Calculated properties

crystal & space group & system & method & energy quantum of the softest of the three localised sulfur vibrations with the host held fixed [meV] & S LVM energy (middle of 3 modes, fixed host) [meV] & energy of the highest of the three local vibrational modes of S in a frozen host lattice [meV] \\
\hline
Ni2Si & Pnma & interstitial S, another low site, S next to 5 Ni and 2 Si, 1.54 Å from the nearest ideal Si site & r2SCAN & 45 & 47 & 54 \\
VSi$_2$ & P6$_2$22, #180 & S at a vacancy trap on the V sublattice, S coordination: 6 Si + 1 V & r2SCAN & 29 & 35 & 47 \\